{"formula": "trigonal GaScYN3", "sg": "P3m1", "case": "cell parameters taken from YScInN3", "xc": "HSE06 hybrid DFT", "calculated band gap [eV]": 2.05}
{"formula": "orthorhombic CrK2O4", "sg": "Cmcm", "case": "cell parameters taken from Ag2CrO4", "xc": "DFT (PBEsol)", "mean distance to the nearest neighbour [Å]": 1.804, "mean distance from the K site to its first shell of neighbours [Å]": 2.354}
{"formula": "rhombohedral SnZrHf2S8", "sg": "R3m", "xc": "DFT (PBE)", "density of states within about 0.4 eV of the Fermi level [states/eV per atom]": 0.319}
{"formula": "hexagonal Ni19GdLu4B6", "sg": "P6/mmm", "xc": "PBE+U", "volume [Å³ per atom]": 11.9}
{"formula": "hexagonal Li6CSe", "sg": "P-6m2", "case": "pressurized to 9 GPa", "xc": "r2SCAN meta-GGA", "density of states within about 0.2 eV of the Fermi level [states/eV per atom]": 0.091}
{"formula": "tetragonal Nb2O5", "sg": "I4/mmm", "xc": "r2SCAN meta-GGA", "lattice constant a [Å]": 5.240, "lattice constant c [Å]": 9.604, "density [g/cm³]": 3.348, "mean distance to the nearest neighbour [Å]": 1.908, "shortest distance from Nb to another atom [Å]": 1.888, "experiment": "Nb2O5 (monoclinic): density = 4.6 g/cm³"}
{"formula": "tetragonal ordered KZn0.5Hg0.5Br3", "sg": "P4/mmm", "case": "pressurized to 4.5 GPa", "xc": "DFT (PBEsol)", "volume [Å³ per atom]": 27.5}
{"formula": "tetragonal ordered NaTa0.5Nb0.5O3", "sg": "P4/mmm", "xc": "HSE06@PBE", "calculated band gap [eV]": 3.52}